Computed values

PBEsol + Landauer transport predicts that Ag at the Σ13(510)[001] symmetric tilt GB in bcc Mo (taking the place of molybdenum atoms, 3.95 solute atoms per square nanometre) (remark: the same calculation in r2SCAN missed its lab check on pure metals' clean boundaries; may not be converged) has an additional specific resistance due to the solute of 0.436 fΩ m², a specific resistance of 0.996 fΩ m², an average probability of electron reflection of 55.9 % and a specific Landauer conductance (per unit area) of 0.5612 ×10¹⁵ S/m². r²SCAN + Landauer transport predicts that F at the Σ9 (114)[1-10] symmetric tilt grain boundary in fcc Cu (substituting for Cu, 0.92 solute atoms per nm²) (remark: this method missed its lab check on pure metals' clean boundaries; a lower structure may exist; may not be converged) has an additional specific resistance due to the solute of 0.056 fΩ m², a specific resistance of 0.174 fΩ m², an average probability of electron reflection of 16.5 % and a specific Landauer conductance (per unit area) of 0.9460 ×10¹⁵ S/m². LAK + Landauer transport gives substitutional Ta on the Cu sublattice at the (211) twin boundary of θ-CuAl<sub>2</sub> (GB solute coverage = 1.36 atoms nm⁻²) (remark: the same calculation in r2SCAN missed its lab check on pure metals' clean boundaries; may include another fault beside the boundary; a lower, rearranged form isn't counted; may not be converged) an additional specific resistance due to the solute of 0.167 fΩ m², a specific resistance of 1.12 fΩ m², an average probability of electron reflection of 51.0 % and a specific Landauer conductance (per unit area) of 0.4570 ×10¹⁵ S/m². PBEsol + Landauer transport gives oxygen at a Σ5 coincidence-site-lattice symmetric tilt boundary in fcc Al, (210) plane and [001] tilt axis (interstitial site, solute coverage 1.12 atoms/nm²) (remark: the same calculation in r2SCAN missed its lab check on pure metals' clean boundaries; may not be converged) an additional specific resistance due to the solute of 0.056 fΩ m², a specific resistance of 0.442 fΩ m², an average probability of electron reflection of 39.8 % and a specific Landauer conductance (per unit area) of 0.8995 ×10¹⁵ S/m². LAK + Landauer transport predicts that Mo on the Si site at the (011) twin boundary in MnP-type NiSi (GB solute coverage = 1.51 atoms nm⁻²) (remark: the same calculation in r2SCAN missed its lab check on pure metals' clean boundaries; the solute hardly binds there; the solute's site lies off the boundary plane; the solute changed the boundary's structure; may not be converged) has an additional specific resistance due to the solute of 0.080 fΩ m², a specific resistance of 1.96 fΩ m², an average probability of electron reflection of 52.3 % and a specific Landauer conductance (per unit area) of 0.2668 ×10¹⁵ S/m². LAK + Landauer transport predicts that the Cl-doped Σ9 (114)[1-10] symmetric tilt grain boundary in bcc W (interstitial site, solute coverage 1.17 atoms/nm²) (remark: the same calculation in r2SCAN missed its lab check on pure metals' clean boundaries; may not be converged) has an additional specific resistance due to the solute of 0.18 fΩ m², a specific resistance of 1.72 fΩ m², an average probability of electron reflection of 56.9 % and a specific Landauer conductance (per unit area) of 0.3303 ×10¹⁵ S/m². PBEsol + Landauer transport gives Ta at the Σ3 (111)[1-10] symmetric tilt grain boundary (coherent twin) in fcc Rh (substituting for Rh, 3.2 solute atoms per nm²) (remark: the same calculation in r2SCAN missed its lab check on pure metals' clean boundaries; may not be converged) an additional specific resistance due to the solute of 0.157 fΩ m², a specific resistance of 0.235 fΩ m², an average probability of electron reflection of 34.1 % and a specific Landauer conductance (per unit area) of 1.450 ×10¹⁵ S/m². r²SCAN + Landauer transport gives Zn_Ni substitution at the Σ3 (111)[1-10] STGB in CsCl-type NiAl (GB solute coverage = 7.04 atoms nm⁻²) (remark: this method missed its lab check on pure metals' clean boundaries; may not be converged) an additional specific resistance due to the solute of 0.261 fΩ m², a specific resistance of 0.960 fΩ m², an average probability of electron reflection of 50.9 % and a specific Landauer conductance (per unit area) of 0.5302 ×10¹⁵ S/m². PBEsol + Landauer transport predicts that Ru in fcc Ir (at the Σ3 (111)[1-10] coherent twin STGB) (taking the place of iridium atoms, 3.12 solute atoms per square nanometre) (remark: the same calculation in r2SCAN missed its lab check on pure metals' clean boundaries; the solute hardly binds there; the solute's site lies off the boundary plane; may not be converged) has an additional specific resistance due to the solute of 0.0191 fΩ m², a specific resistance of 0.116 fΩ m², an average probability of electron reflection of 18.1 % and a specific Landauer conductance (per unit area) of 1.568 ×10¹⁵ S/m². r²SCAN + Landauer transport gives Mg at the (11-24)[1-100] symmetric tilt grain boundary in hcp Ru (substituting for Ru, 1.55 solute atoms per nm²) (remark: this method missed its lab check on pure metals' clean boundaries; may not be converged) an additional specific resistance due to the solute of -0.060 fΩ m², a specific resistance of 0.683 fΩ m², an average probability of electron reflection of 54.6 % and a specific Landauer conductance (per unit area) of 0.8001 ×10¹⁵ S/m². LAK + Landauer transport gives Ti substituting for Co at the Σ3 (112)[1-10] symmetric tilt grain boundary in fluorite CoSi2 (0.96 solute atoms per nm²) (remark: the same calculation in r2SCAN missed its lab check on pure metals' clean boundaries; may not be converged) an additional specific resistance due to the solute of 0.050 fΩ m², a specific resistance of 1.86 fΩ m², an average probability of electron reflection of 60.0 % and a specific Landauer conductance (per unit area) of 0.3226 ×10¹⁵ S/m². LAK + Landauer transport gives Sn_Ru substitution at the Σ3 (111)[1-10] STGB in CsCl-type RuAl (GB solute coverage = 1.62 atoms nm⁻²) (remark: the same calculation in r2SCAN missed its lab check on pure metals' clean boundaries; the solute hardly binds there; the solute's site lies off the boundary plane; may not be converged) an additional specific resistance due to the solute of 0.29 fΩ m², a specific resistance of 1.82 fΩ m², an average probability of electron reflection of 71.6 % and a specific Landauer conductance (per unit area) of 0.3935 ×10¹⁵ S/m². r²SCAN + Landauer transport predicts that Ti substituting for Al at the Σ3 (112)[1-10] symmetric tilt grain boundary in L12 Al3Sc (0.61 solute atoms per nm²) (remark: this method missed its lab check on pure metals' clean boundaries; may not be converged) has an additional specific resistance due to the solute of -0.050 fΩ m², a specific resistance of 1.73 fΩ m², an average probability of electron reflection of 49.3 % and a specific Landauer conductance (per unit area) of 0.2854 ×10¹⁵ S/m².